Formula  Symmetry  Functional  E_form [eV per atom]
CsZrPS5  P-1  r2SCAN+rVV10  -1.22
K3H2I3  C2/m  r2SCAN+rVV10  -1.23
Sc2CuAs2  P63/mmc  r²SCAN  -1.16
Y12Fe6Ge  Im-3  r²SCAN  -0.01